Simulation summary

the reaction 5 MoBr4(g) + 29/3 SiH3CH3(g) → Mo5Si3(s) + 20/3 SiBr3CH3(g) + 13 H2(g) + 3 CH4(g) was studied in CCSD(T) with measured sublimation enthalpies and rev-vdW-DF2's formation energy of the solid, where its heat of reaction at 298 K (ΔH) equals -21.91 eV.
the reaction MoCl5(g) + 13 SiHCl3(g) → MoSi2(s) + 11 SiCl4(g) + 13/2 H2(g) was studied in CCSD(T) with measured sublimation enthalpies and rev-vdW-DF2's formation energy of the solid, where its heat of reaction at 298 K (ΔH) equals -6.40 eV.
Within ωB97M-V with measured sublimation enthalpies and rev-vdW-DF2's formation energy of the solid, the reaction Rh(CH2CHCH2)3(g) + Al(CH3)3(g) → RhAl(s) + 5/2 CH3CHCH2(g) + 9/4 C2H4(g) (remark: this method missed its lab check) is found to have a heat of reaction at 298 K (ΔH) of -2.75 eV.
Within CCSD(T) with measured sublimation enthalpies, the reaction MoO2(acac)2(g) + 6 SiH4(g) → Mo(s) + 10/3 CH3CCH(g) + 6 SiO(g) + 37/3 H2(g) (acac: acetylacetonate) is found to have a heat of reaction at 298 K (ΔH) of 11.42 eV.
Within ωB97M-V with measured sublimation enthalpies, the reaction CoCp2(g) + 5/7 (CH3)3CNH2(g) → Co(s) + 15/7 CpH(g) + 5/7 CH3C(CH2)NH2(g) (remark: this method missed its lab check) is found to have a heat of reaction at 298 K (ΔH) of 0.44 eV.
the gas-to-solid reaction forming one W(s) from WBr5(g) and 5/2 CH3CH2OH(g), with 5/2 CH3CHO(g) and 5 HBr(g) as by-products was studied in ωB97M-V with measured sublimation enthalpies (remark: this method missed its lab check), where its heat of reaction at 298 K (ΔH) equals 1.68 eV.
Within ωB97M-V with measured sublimation enthalpies and rev-vdW-DF2's formation energy of the solid, the reaction 3 NiCp(NO)(g) + AlCl3(g) → Ni3Al(s) + 6 C2H2(g) + 3 CO(g) + 3/2 N2(g) + 3 HCl(g) (remark: this method missed its lab check) is found to have a heat of reaction at 298 K (ΔH) of 4.20 eV.
Within CCSD(T) with measured sublimation enthalpies and rev-vdW-DF2's formation energy of the solid, the reaction 13 Al(CH3CH(CH2)CH3)3(g) + 9 Cu(P(CH3)3)Cp(g) → Cu9Al4(s) + 9 Al(CH3CH(CH2)CH3)2Cp(g) + 21 CH3C(CH2)CH3(g) + 9 P(CH3)3(g) + 21/2 H2(g) is found to have a heat of reaction at 298 K (ΔH) of 10.22 eV.
the reaction Ir(C2H4)2Cp(g) + 2 H2(g) → Ir(s) + 5/6 CpH(g) + 11/6 C2H4(g) + 7/6 CH4(g) was studied in CCSD(T) with measured sublimation enthalpies, where its heat of reaction at 298 K (ΔH) equals -0.96 eV.
Within CCSD(T) with measured sublimation enthalpies and rev-vdW-DF2's formation energy of the solid, the reaction Ru(EtCp)2(g) + 5/6 [AlH(CH3)2]3(g) → RuAl(s) + 3/2 AlH2(CH3)(g) + 2 cyclo[C(CHCH3)CHCHCHCH](g) + 7/4 C2H4(g) + 5/2 H2(g) is found to have a heat of reaction at 298 K (ΔH) of 5.49 eV.
Within ωB97M-V with measured sublimation enthalpies and rev-vdW-DF2's formation energy of the solid, the reaction 2 Ni(CH2CHCH2)Cp(g) + 7 Al(C2H5)3(g) → Ni2Al3(s) + 2 Al(CH2CHCH2)(C2H5)2(g) + 2 AlCp(g) + 17 C2H4(g) + 17/2 H2(g) (remark: this method missed its lab check) is found to have a heat of reaction at 298 K (ΔH) of 9.97 eV.
Within CCSD(T) with measured sublimation enthalpies and rev-vdW-DF2's formation energy of the solid, WSi2(s) formation via WCl6(g) + 7/2 SiH3N(CH3)2(g) → WSi2(s) + 3/2 SiCl4(g) + 7/2 HN(CH3)2(g) + 7/2 H2(g) is found to have a heat of reaction at 298 K (ΔH) of -5.18 eV.
the reaction 1/2 [ScBr3]2(g) + 4 SiCl4(g) + 7/2 H2(g) → ScSi(s) + 3 SiBrCl3(g) + 7 HCl(g) was studied in CCSD(T) with measured sublimation enthalpies and rev-vdW-DF2's formation energy of the solid, where its heat of reaction at 298 K (ΔH) equals 6.74 eV.
Within ωB97M-V with measured sublimation enthalpies and rev-vdW-DF2's formation energy of the solid, the reaction Co(CH2CHCH2)(CO)3(g) + Si2Cl6(g) + 2 H2(g) → CoSi2(s) + 3/2 C2H2(g) + 3 CO(g) + 6 HCl(g) (remark: this method missed its lab check) is found to have a heat of reaction at 298 K (ΔH) of 6.07 eV.
Within CCSD(T) with measured sublimation enthalpies, the reaction Ru(EtCp)(dmpd)(g) + 15 O2(g) → Ru(s) + 14 CO2(g) + 8 H2(g) + 2 H2O(g) (dmpd: 2,4-dimethylpentadienyl) is found to have a heat of reaction at 298 K (ΔH) of -62.92 eV.
the reaction Pt(CH3)2(cod)(g) + 10 HCOOH(g) → Pt(s) + 20 CO(g) + 19 H2(g) (cod: 1,5-cyclooctadiene) was studied in ωB97M(2) with measured sublimation enthalpies (remark: the same calculation in ωB97M-V missed its lab check), where its heat of reaction at 298 K (ΔH) equals 15.48 eV.
the reaction 5 TiCpCl3(g) + 31/2 Si2H6(g) → Ti5Si3(s) + 5 cyclo[CH(SiH3)CHCHCHCH](g) + 15/2 SiCl2(g) + 8 H2(g) + 31/2 SiH4(g) was studied in ωB97M-V with measured sublimation enthalpies and rev-vdW-DF2's formation energy of the solid (remark: this method missed its lab check), where its heat of reaction at 298 K (ΔH) equals 8.84 eV.
Within ωB97M-V with measured sublimation enthalpies and rev-vdW-DF2's formation energy of the solid, Al3Ta(s) formation via Ta(CH3O)5(g) + 9/2 Al(CH3)3(g) → Al3Ta(s) + 3/2 Al(CH3O)(CH3)2(g) + 7/2 CO(g) + 21/2 CH4(g) (remark: this method missed its lab check) is found to have a heat of reaction at 298 K (ΔH) of -1.22 eV.
Within CCSD(T) with measured sublimation enthalpies, the reaction Ni(tmeda)Cl2(g) + 4/7 N2O(g) → Ni(s) + 6/7 tmeda(g) + 2/7 HCN(g) + 4/7 CO(g) + 4/7 N2(g) + 2 HCl(g) (tmeda: tetramethylethylenediamine) is found to have a heat of reaction at 298 K (ΔH) of 0.72 eV.
the reaction 2 Cu(hfac)(cod)(g) → Cu(s) + Cu(hfac)2(g) + 2 cod(g) (cod: 1,5-cyclooctadiene, hfac: hexafluoroacetylacetonate) was studied in ωB97M(2) with measured sublimation enthalpies (remark: the same calculation in ωB97M-V missed its lab check), where its heat of reaction at 298 K (ΔH) equals 1.67 eV.
Within ωB97M(2) with measured sublimation enthalpies and rev-vdW-DF2's formation energy of the solid, the reaction Cu(hfac)2(g) + [AlI3]2(g) + 21/2 H2(g) → CuAl(s) + Al(hfac)I2(g) + CH3CCH(g) + C2H4(g) + 2 H2O(g) + 6 HF(g) + 4 HI(g) (hfac: hexafluoroacetylacetonate) (remark: the same calculation in ωB97M-V missed its lab check) is found to have a heat of reaction at 298 K (ΔH) of -1.12 eV.
Within CCSD(T) with measured sublimation enthalpies and rev-vdW-DF2's formation energy of the solid, the reaction 7/4 TiI4(g) + 4 Si2Cl6(g) → TiSi(s) + 3/4 TiCl4(g) + 7 SiCl3I(g) is found to have a heat of reaction at 298 K (ΔH) of -0.17 eV.
Within ωB97M-V with measured sublimation enthalpies and rev-vdW-DF2's formation energy of the solid, the reaction Ni(acac)2(g) + 1/3 Si3H8(g) → NiSi(s) + 2 Hacac(g) + 1/3 H2(g) (Hacac: acetylacetone (enol), acac: acetylacetonate) (remark: this method missed its lab check) is found to have a heat of reaction at 298 K (ΔH) of -1.90 eV.
the reaction TiCpCl3(g) + Si3H8(g) → TiSi2(s) + CpH(g) + SiCl2(g) + 3 H2(g) + HCl(g) was studied in ωB97M(2) with measured sublimation enthalpies and rev-vdW-DF2's formation energy of the solid (remark: the same calculation in ωB97M-V missed its lab check), where its heat of reaction at 298 K (ΔH) equals 2.05 eV.
the reaction Rh(acac)(CO)2(g) + 1/2 CH3OH(g) → Rh(s) + Hacac(g) + 1/2 HCHO(g) + 2 CO(g) (Hacac: acetylacetone (enol), acac: acetylacetonate) was studied in CCSD(T) with measured sublimation enthalpies, where its heat of reaction at 298 K (ΔH) equals 0.89 eV.
the reaction Cu(hfac)(cod)(g) + 3/2 [Al(N(CH3)2)3]2(g) + 7/2 H2(g) → CuAl2(s) + Al(N(CH3)2)2(hfac)(g) + cod(g) + 7 HN(CH3)2(g) (cod: 1,5-cyclooctadiene, hfac: hexafluoroacetylacetonate) was studied in ωB97M(2) with measured sublimation enthalpies and rev-vdW-DF2's formation energy of the solid (remark: the same calculation in ωB97M-V missed its lab check), where its heat of reaction at 298 K (ΔH) equals 3.44 eV.